{"formula": "Ba3In2Ge4", "sg": "C2/m", "case": "Ge-site Sb (SbGe) (next to 3 In), substitution level 1/12", "xc": "hybrid DFT (HSE06)", "substitutional energy [eV]": -0.43}
{"formula": "Al2SSe2", "sg": "I4_1md", "case": "S-site As (AsS), substitution level 1/6", "xc": "DFT (PBEsol)", "substitutional energy [eV]": 2.41}
{"formula": "LiNbTe2", "sg": "P6_3/mmc", "case": "Nb-site Zr (ZrNb), substitution level 1/8", "xc": "r²SCAN+D3(BJ)-ATM", "substitutional energy [eV]": -1.26}
{"formula": "GaAl3Sb4", "sg": "Cc", "case": "Al-site Mg (MgAl) (site 1 of 3), substitution level 1/12", "xc": "PET-OMat-S (machine-learned potential)", "substitutional energy [eV]": 0.15}
{"formula": "W4MoS6Te4", "case": "Br substituting for S (site 2 of 6) in a sheet, 1 in 18", "xc": "DFT (PBEsol)", "remark": "doubtful", "substitutional energy [eV]": 1.60}
{"formula": "CoCuAl4", "sg": "P3m1", "case": "Al-site Ga (GaAl) (next to 9 Al and 3 Cu), substitution level 1/16", "xc": "MS-PBEl", "remark": "doubtful: it includes the strain energy of another functional's geometry", "substitutional energy [eV]": 0.06}
{"formula": "CrB4", "sg": "Immm", "case": "B-site P (PB), substitution level 1/24", "xc": "hybrid DFT (HSE06)", "remark": "doubtful: it includes the strain energy of another functional's geometry", "substitutional energy [eV]": 1.69}
{"formula": "VWGeSi3", "sg": "Amm2", "case": "Mo substituting for W, 1 in 6", "xc": "r²SCAN+rVV10", "substitutional energy [eV]": -0.46}
{"formula": "SiBi4Te7", "sg": "P-3m1", "case": "Bi-site Sb (SbBi) (site 1 of 2), substitution level 1/16", "xc": "r²SCAN+rVV10", "substitutional energy [eV]": 0.30}
{"formula": "V2O3F3", "sg": "P1", "case": "vanadium-site W (W_V) (site 1 of 4), substitution level 1/12", "xc": "DFT (PBEsol)", "substitutional energy [eV]": 0.94}
{"formula": "Cs3MgH5", "sg": "I4/mcm", "case": "Mg-site Ag (AgMg), substitution level 1/4", "xc": "vdW-DF2", "remark": "doubtful: it includes the strain energy of another functional's geometry", "substitutional energy [eV]": 3.26}
{"formula": "Ge3N4", "sg": "P31c", "case": "Na substituting for Ge (site 2 of 2), 1 in 12", "xc": "MACE-MPA-0 (machine-learned potential)", "substitutional energy [eV]": 5.25}
{"formula": "SrHfO3", "sg": "Cmcm", "case": "Sr-site Y (YSr) (8-fold site), substitution level 1/8", "xc": "r²SCAN+SOC", "substitutional energy [eV]": 1.66}
{"formula": "Au4In2SnSb", "sg": "I4/mmm", "case": "Sn-site Pb (PbSn), substitution level 1/4", "xc": "MACE-MPA-0 (machine-learned potential)", "substitutional energy [eV]": 0.24}
{"formula": "Sc8P3S4O", "sg": "R-3m", "case": "Se substituting for P, 1 in 6", "xc": "DFT (r2SCAN)", "substitutional energy [eV]": 0.13}
{"formula": "SrAgZn2In", "sg": "C2", "case": "Li substituting for Ag, 1 in 5", "xc": "PET-MAD-S 1.6 (machine-learned potential)", "substitutional energy [eV]": 0.14}
{"formula": "MgSnGe2O6", "sg": "R3", "case": "Ge-site Bi (BiGe) (site 2 of 2), substitution level 1/8", "xc": "DFT (LDA)", "remark": "doubtful: it includes the strain energy of another functional's geometry", "substitutional energy [eV]": 2.57}
{"formula": "Ta3Al2C", "sg": "P4_132", "case": "C-site Ge (GeC), substitution level 1/4", "xc": "SCAN", "remark": "doubtful: it includes the strain energy of another functional's geometry", "substitutional energy [eV]": 3.08}
{"formula": "U3H2O10", "sg": "P-1", "case": "O-site N (NO) (site 5 of 5), substitution level 1/20", "xc": "hybrid DFT (HSE06)", "remark": "doubtful: it includes the strain energy of another functional's geometry", "substitutional energy [eV]": 5.65}
{"formula": "SrVO2H", "sg": "P4/mmm", "case": "vanadium-site Ni (Ni_V), substitution level 1/8", "xc": "DFT (PBEsol)", "remark": "doubtful", "substitutional energy [eV]": 2.01}
{"formula": "Ba4La3YTe8", "sg": "R-3m", "case": "Ba-site Ca (CaBa) (site 1 of 2), substitution level 1/8", "xc": "DFT (PBEsol)", "substitutional energy [eV]": 0.79}
{"formula": "Pt2CuAl3", "sg": "P-4m2", "case": "Al-site Pb (PbAl) (next to 4 Pt), substitution level 1/12", "xc": "MACE-MPA-0 (machine-learned potential)", "substitutional energy [eV]": 1.92}
{"formula": "Ba2RhCu2", "sg": "R-3m", "case": "Cu-site Zn (ZnCu), substitution level 1/14", "xc": "DFT (PBEsol)", "substitutional energy [eV]": -0.30}
{"formula": "PdAu", "sg": "R-3m", "case": "Hg substituting for Au, 1 in 16", "xc": "PET-OMat-S (machine-learned potential)", "substitutional energy [eV]": -0.04}